Computed values

Tl2HgSnTe4 (I-42m) / r²SCAN+rVV10 / hole effective mass in the ab plane: 0.31 m_0 / hole mass parallel to the c-axis: 1.2 m_0
Hg3As2Br2 (No. 2) / r²SCAN+rVV10 shifted to the HSE06 gap / refractive index n (λ → ∞): 2.91 / electronic dielectric constant: 8.46 / optical constant n at 589 nm: 3.46 / Δn(λ → ∞): 0.427 / optical birefringence at 589 nm: 0.725 / E_onset (direct absorption, α = 1/μm): 1.90 eV
Sr3MnRuO7 (I4mm) / HSE06 / theoretical E_gap: 0.0 eV
FeAl2 (No. 62) / r2SCAN / average volume of iron atoms by Bader partitioning: 21.2 Å3 / average volume of aluminum atoms by Bader partitioning: 9.2 Å3
(NH4)4(HTeOF3)(HTeSO5F3)(SO4) (No. 1) / r²SCAN+rVV10 shifted to the HSE06 gap / n(589 nm) at 35° from c: 1.58 / refractive index n at 25° from [010] (λ = 589 nm): 1.62 / refractive index at 589 nm in a direction 51° from the a axis: 1.64
Ra3SiO5 (No. 140) / HSE06 / theoretical smallest direct gap: 4.59 eV / theoretical energy gap including spin-orbit interaction: 4.47 eV / theoretical spin-orbit-corrected direct band-gap energy: 4.47 eV
KSrMnCl5 (C2/c) / r²SCAN+U+rVV10 / effective hole mass along a direction tilted 7° from the normal to the b–c plane: 2.3 m_0 / hole effective mass along [010]: 5.0 m_0 / hole band mass in a direction inclined at 7° to [001]: 6.8 m_0
Sc3AsS2 (No. 71) / r2SCAN (remark: metallic, and in good metals electrons carry most of the heat) / κel at 300 K from the Wiedemann–Franz relation: 33 W m-1 K-1 / bulk-to-shear modulus ratio: 1.60 / longitudinal sound velocity: 6.70 km s⁻¹ / transverse speed of sound: 3.91 km s⁻¹ / Debye sound velocity vD: 4.34 km s⁻¹ / Debye temperature TD: 487 K / κph,min: 1.1 W m-1 K-1
Ba2Zn3 (No. 71) / r2SCAN / real dielectric function ε1(633 nm): -7.2 / imaginary part of the dielectric function at 633 nm: 13
GeO2 (No. 15) / r2SCAN / conduction-band effective mass: 0.50 m_0
TmMoO4Br (No. 2) / r2SCAN / Bader partial charge averaged over Tm sites: 2.26 e / Bader partial charge averaged over Mo sites: 2.78 e / Bader partial charge averaged over O sites: -1.08 e / Bader partial charge averaged over Br sites: -0.70 e
Nb3Pd2 (I4/mmm) / r2SCAN / enthalpy of formation: -0.3 eV per atom